Formula & System & Theory & Remark & Result \\
\hline
amorphous La2O3 & reaction La-O + HBr → La-Br + H-O of one molecule with one La-O bond, lowest found in a search over such bonds & r2SCAN+rVV10 & this method missed its lab check on reaction energies; a learned potential made the glass; the search is unsure in glasses with a metal; the attacked bond doesn't fully break & net reaction energy E$_{rxn}$ (reference: molecule in vacuum and empty glass matrix, negative values favorable) -2.87 eV \\
dissociation of adsorbed OCHC(C)CHO into adsorbed CHC(C)CHO and O on Ir(100) & - & rev-vdW-DF2 & not checked against measurements & surface reaction energy ΔE, each adsorbate in its own cell 0.68 eV \\
dissociation of adsorbed HCOOH into adsorbed CHOH and O on Rh(211) with 1.7 preadsorbed Cp ligands per nm² & 1.78 nm² cell & RPBE//rev-vdW-DF2 & not checked against measurements; the search may have missed a lower arrangement of the layer & surface reaction energy ΔE, each adsorbate in its own cell -0.26 eV \\
the reaction AlH* → Al* + H* on Al/Cu-terminated η2-CuAl(001) (axes b < c < a) & - & RPBE//rev-vdW-DF2 & this method puts whole depositions too far uphill & surface reaction energy ΔE, each adsorbate in its own cell 0.15 eV \\